Simulation summary

compound & symmetry & functional & mean distance from the Mn site to its 6 nearest neighbours [Å] \\
\hline
Mn2MoNbO8 & Pm & GGA-PBE & 1.994 \\